Calculations on Co replacing Fe (Co_Fe) in Zr5FeSb3 (space group P63/mcm, hexagonal) (1 out of 4) with HSE06 hybrid DFT (remark: doubtful) yield a total magnetic moment per cell of 7.936 μB.

Calculations on P replacing O (P_O) (3-fold site) in CsOsNO3 (space group Pnma, orthorhombic) (1 out of 12) with DFT (PBEsol) yield a total magnetic moment per cell of 1 μB and a maximum atom-resolved spin moment of 0.374 μB.

With r2SCAN meta-GGA, we obtain for F substituting for O in Sr3CaIrO6 (space group R-3c) (1 in 24) a total magnetic moment per cell of 3 μB and a maximum atom-resolved spin moment of 0.511 μB.

Calculations on Cd replacing Cu (Cd_Cu) in CuBC4N4 (copper(I) tetracyanoborate) (space group P-43m, cubic) (1 out of 4) with N12 (remark: doubtful: the moment doesn't fit the electron count, so bands are partly filled on this k-mesh) yield a total magnetic moment per cell of 0.794 μB and a maximum atom-resolved spin moment of 0.031 μB.

With r2SCAN meta-GGA, we obtain for Ni replacing Ge (Ni_Ge) in α-quartz germanium(IV) oxide (1 out of 9) a total magnetic moment per cell of 4 μB and a maximum atom-resolved spin moment of 2.096 μB.

With DFT-LDA, we obtain for a neutral interstitial H atom (H_i) in seligmannite CuPbAsS3 (24 atoms per supercell) (remark: doubtful: a missing or small moment may come from starting with too little spin, or none) a total magnetic moment per cell of 0.000 μB and a maximum atom-resolved spin moment of 0.000 μB.

With r2SCAN meta-GGA, we obtain for Pb replacing Al (Pb_Al) in AgAlSiS4 (space group I-4, tetragonal) (1 out of 5) a total magnetic moment per cell of 0.999 μB and a maximum atom-resolved spin moment of 0.128 μB.

Calculations on Cd replacing Ga (Cd_Ga) (site 2 of 2) in Rb2LiGaF6 (space group R-3m, rhombohedral) (1 out of 4) with r²SCAN+D4 yield a total magnetic moment per cell of 1 μB and a maximum atom-resolved spin moment of 0.193 μB.

With r2SCAN meta-GGA, we obtain for Cr replacing vanadium (Cr_V) in a sheet of HfZrVS6 (1 out of 4) (remark: doubtful: the moment doesn't fit the electron count, so bands are partly filled on this k-mesh) a total magnetic moment per cell of 5.153 μB and a maximum atom-resolved spin moment of 2.817 μB.

Calculations on Se replacing Br (Se_Br) (site 2 of 3) in CsRbLi2Br4 (space group Amm2, orthorhombic) (1 out of 16) with r²SCAN+D3(BJ) yield a total magnetic moment per cell of 1 μB and a maximum atom-resolved spin moment of 0.627 μB.

With r2SCAN meta-GGA, we obtain for a neutral C vacancy (site 6 of 8) in Ti3Si5C8 (space group Pm) (32-atom cell) (remark: doubtful: the moment doesn't fit the electron count, so bands are partly filled on this k-mesh) a total magnetic moment per cell of 1.25 μB and a maximum atom-resolved spin moment of 0.209 μB.

Calculations on Ag substituting for Cd in CdZnO2 (space group Pna21) (1 in 8) with optB86b-vdW yield a total magnetic moment per cell of 1 μB and a maximum atom-resolved spin moment of 0.278 μB.

With r2SCAN meta-GGA, we obtain for a neutral Tl vacancy (V_Tl) in Fr2TlTaO4 (space group Imm2, orthorhombic) (32 atoms per supercell) a total magnetic moment per cell of 1 μB and a maximum atom-resolved spin moment of 0.168 μB.

Calculations on Re replacing Ga (Re_Ga) in InGaZnO4 (indium gallium zinc oxide) (space group R3m, rhombohedral) (1 out of 4) with r2SCAN meta-GGA yield a total magnetic moment per cell of 3.969 μB.

Calculations on a neutral Se vacancy (V_Se) (6-fold site) in SrCaMnSe3 (space group Cmcm, orthorhombic) (36 atoms per supercell) with DFT (PBEsol) (remark: not the ground state) yield a total magnetic moment per cell of 30 μB and a maximum atom-resolved spin moment of 4.134 μB.

Calculations on Re replacing Ge (Re_Ge) in cristobalite-like germanium(IV) selenide (space group I-42d, tetragonal) (1 out of 10) with Hartree-Fock yield a total magnetic moment per cell of 1 μB and a maximum atom-resolved spin moment of 1.175 μB.